Simulation summary

Q: What does optB88-vdW give for Sc2SiTe in R-3m?
A: The N(E) within ~0.4 eV of E_F is 0.248 states/eV per atom.

Task: estimate the HSE06 result for the (010) surface of Y2S2Se in Immm (10.7 Å film).
Answer: average distance from each atom to its closest neighbor 2.683 angstrom, separation of the film's two opposite outermost atomic planes 8.712 angstrom and shortest interatomic distance d_min 2.605 angstrom

Task: estimate the MN15-L result for ordered HfS0.5SeTe0.5 in Pm (remark: doubtful: the gap is so narrow that the bands may be crossed or inverted).
Answer: calculated electronic band gap 0.11 eV

Q: What does r²SCAN give for Y4AuAl3 in P4/mmm?
A: The a is 3.606 angstrom and the c is 14.41 angstrom.

Q: What does WC give for NbVO4 in I4_1/a?
A: The calculated electronic band gap is 0.00 eV.

Task: estimate the r²SCAN result for a Cl_Te center (site 4 of 5) in ordered Hg0.6Zn0.4Te in Cm (1-in-15 replacement).
Answer: calculated energy gap between occupied and unoccupied states 0.000 eV

Q: What does PBEsol give for AuPd2Zr in I4/mmm?
A: The volume per atom is 16.3 A^3/atom.

Q: What does r2SCAN+SOC give for NbZr3N3(001) in Cmcm (4.6 Å thick film)?
A: The vacuum work function is 2.95 eV.

Q: What does r2SCAN+SOC give for a vanadium-for-titanium substitution (14-fold site) in Sn7Ti10 in P-31m (1-in-20 replacement)?
A: The N(E) within ~0.4 eV of E_F is 0.792 states/eV per atom.

Q: What does HSE06 give for an In_Au center (4-fold site) in Al4Au3Sr2Sb in P-4m2 (1-in-12 replacement)?
A: The substitution energy E_sub is 0.56 eV.

Q: What does r2SCAN+SOC give for C substituting for N in Sr2RhPtN in P4/mmm (1 in 6)?
A: The N(E) within ~0.4 eV of E_F is 0.429 states/eV per atom.

Task: estimate the r²SCAN result for a two-dimensional (2D) nanosheet of TcAg2I6 in R-3 (1 layer thick).
Answer: vacuum work function 5.56 eV

Task: estimate the HSE06 result for the (100) surface of GeTe in P4/m (11.1 Å film).
Answer: calculated direct band gap 1.140 eV

Task: estimate the rev-vdW-DF2 result for Ga2InTe2Se in Cm.
Answer: formation enthalpy -0.36 eV per atom

Q: What does r²SCAN give for ordered Ba0.5Sr0.25Ca0.25(110) in P4mm (6.8 Å thick film)?
A: The calculated electronic band gap is 0.00 eV.

Task: estimate the PBEsol+DMFT result for the (0001) surface of NiSe in P63/m (3.7 Å film).
Answer: long-time d-shell moment in the paramagnet (maximum over sites) 0.134 μ_B and largest instantaneous d-electron local moment 1.070 μ_B